Computed values

r2SCAN predicts that iron nickel arsenide (FeNiAs₄) (P2/m, No. 10) has a calculated E_gap of 0.00 eV. r2SCAN predicts that uranium hafnium tantalum carbide (UHfTa₂C₄) (R3m, No. 160) has a compression modulus of 247 GPa. r2SCAN gives a (131)-oriented surface of zirconium tantalum silicide (Zr₃TaSi₂) (Fmm2, No. 42) an E_surf of 2.24 J/m^2. r2SCAN gives MgPt2Ge (Cmcm) a formation enthalpy of -0.66 eV per atom.